At the r2SCAN level, monoclinic copper niobate (space group P2$_1$/c) (at 300 K) shows a frequency below which heat is carried in 100 nm grains (50%) of 76 cm-1 and a frequency below which heat is carried in 100 nm grains (90%) of 259 cm-1.
At the r²SCAN+rVV10 level, the rubidium calcium bromide Rb$_4$CaBr$_6$ (space group R$\bar{3}$c) (at 300 K) shows a frequency below which heat is carried in 100 nm grains (50%) of 28 cm-1 and a frequency below which heat is carried in 100 nm grains (90%) of 81 cm-1.
At the r²SCAN+rVV10 level, ordered Sr$_{0.5}$Ca$_{0.5}$S (space group P4/nmm) (at 600 K) shows a frequency below which heat is carried in 100 nm grains (50%) of 91 cm-1 and a frequency below which heat is carried in 100 nm grains (90%) of 155 cm-1.
According to r²SCAN+rVV10, the barium strontium telluride BaSr$_2$Te$_3$ (space group P$\bar{3}$m1) (at 600 K) has a frequency below which heat is carried in 100 nm grains (50%) of 58 cm-1 and a frequency below which heat is carried in 100 nm grains (90%) of 90 cm-1.
At the r2SCAN level, MgSrGe$_2$O$_6$ (space group C2/c) (at 300 K) shows a frequency below which heat is carried in 100 nm grains (50%) of 79 cm-1 and a frequency below which heat is carried in 100 nm grains (90%) of 271 cm-1.
At the r²SCAN+rVV10 level, Mg$_2$Ba$_2$As$_2$O (space group P6$_3$/mmc) (at 600 K) shows a frequency below which heat is carried in 100 nm grains (50%) of 61 cm-1 and a frequency below which heat is carried in 100 nm grains (90%) of 132 cm-1.
According to r²SCAN+U, ferric arsenate (space group P$\bar{1}$) (at 300 K) has a frequency below which heat is carried in 100 nm grains (50%) of 73 cm-1 and a frequency below which heat is carried in 100 nm grains (90%) of 202 cm-1.
According to r2SCAN, Sc₂CuB₄O₁₀ (space group P2₁/c) (at a temperature of 600 K) has a frequency below which heat is carried in 100 nm grains (50%) of 126 cm-1 and a frequency below which heat is carried in 100 nm grains (90%) of 812 cm-1.
At the r2SCAN level, SrSi$_2$O$_5$ (space group Cmce) (at 600 K) shows a frequency below which heat is carried in 100 nm grains (50%) of 128 cm-1 and a frequency below which heat is carried in 100 nm grains (90%) of 558 cm-1.
According to r2SCAN, ordered MgSiAs$_{0.5}$P$_{1.5}$ (space group C2) (at 300 K) has a frequency below which heat is carried in 100 nm grains (50%) of 89 cm-1 and a frequency below which heat is carried in 100 nm grains (90%) of 213 cm-1.
According to r2SCAN, intermetallic CaMgSn (space group P4/nmm) (at 300 K) has a frequency below which heat is carried in 100 nm grains (50%) of 70 cm-1 and a frequency below which heat is carried in 100 nm grains (90%) of 184 cm-1.
According to r2SCAN, Ca6CoN5 (space group P63/mcm) (at 600 K) has a frequency below which heat is carried in 100 nm grains (50%) of 91 cm-1 and a frequency below which heat is carried in 100 nm grains (90%) of 228 cm-1.
At the r²SCAN+rVV10 level, the lanthanum copper selenide LaCuSe$_2$ (space group P2$_1$/c) (at 300 K) shows a frequency below which heat is carried in 100 nm grains (50%) of 45 cm-1 and a frequency below which heat is carried in 100 nm grains (90%) of 130 cm-1.
At the r²SCAN+rVV10 level, Cs2TiCl6 (space group Fm-3m) (at 300 K) shows a frequency below which heat is carried in 100 nm grains (50%) of 32 cm-1 and a frequency below which heat is carried in 100 nm grains (90%) of 242 cm-1.
At the r²SCAN+rVV10 level, rhenium tribromide (space group R$\bar{3}$m) (at 300 K) shows a frequency below which heat is carried in 100 nm grains (50%) of 19 cm-1 and a frequency below which heat is carried in 100 nm grains (90%) of 62 cm-1.
According to r²SCAN+rVV10, beta-HfNBr (space group R-3m) (at 600 K) has a frequency below which heat is carried in 100 nm grains (50%) of 88 cm-1 and a frequency below which heat is carried in 100 nm grains (90%) of 190 cm-1.
At the r2SCAN level, the strontium gold scandium sulfide SrAuScS$_3$ (space group P2$_1$/m) (at 600 K) shows a frequency below which heat is carried in 100 nm grains (50%) of 62 cm-1 and a frequency below which heat is carried in 100 nm grains (90%) of 200 cm-1.
At the r²SCAN+U level, Ca2FeTaO6 (space group P21/c) (at 300 K) shows a frequency below which heat is carried in 100 nm grains (50%) of 87 cm-1 and a frequency below which heat is carried in 100 nm grains (90%) of 288 cm-1.
According to r2SCAN, ScAlB$_2$O$_6$ (space group R$\bar{3}$) (at 300 K) has a frequency below which heat is carried in 100 nm grains (50%) of 164 cm-1 and a frequency below which heat is carried in 100 nm grains (90%) of 350 cm-1.
At the r2SCAN level, LiEu2(CN2)I3 (space group Fd-3m) (at 300 K) shows a frequency below which heat is carried in 100 nm grains (50%) of 34 cm-1 and a frequency below which heat is carried in 100 nm grains (90%) of 85 cm-1.
According to r2SCAN, HgCuAgSiS$_4$ (space group I$\bar{4}$) (at 300 K) has a frequency below which heat is carried in 100 nm grains (50%) of 31 cm-1 and a frequency below which heat is carried in 100 nm grains (90%) of 156 cm-1.
According to r²SCAN+rVV10, GaInSeS$_2$ (space group Cmc2$_1$) (at 300 K) has a frequency below which heat is carried in 100 nm grains (50%) of 50 cm-1 and a frequency below which heat is carried in 100 nm grains (90%) of 109 cm-1.
At the r2SCAN level, AgMgCr4Se8 (space group F-43m) (at 300 K) shows a frequency below which heat is carried in 100 nm grains (50%) of 44 cm-1 and a frequency below which heat is carried in 100 nm grains (90%) of 120 cm-1.
At the r2SCAN level, LaBiO4 (space group C2/c) (at 300 K) shows a frequency below which heat is carried in 100 nm grains (50%) of 70 cm-1 and a frequency below which heat is carried in 100 nm grains (90%) of 279 cm-1.